PET-OMat-S (machine-learned potential) predicts that AcZn2PAs2N2 in Fmm2 (remark: doubtful: the cell and its end members may not have kept one structure) has a mixing enthalpy with respect to I-42m AcZn2PN4 and I-42m AcZn2PAs4 of 163.3 meV/atom.